Calculated properties

Q: What does RPBE+D3 give for AlIn2GaPAs3 (Pm) (remark: doubtful: it includes the strain energy of another functional's geometry)?
A: The energy of mixing from In3GaPAs3 and Al3GaPAs3 in the Pm structure is 6.115 meV/atom.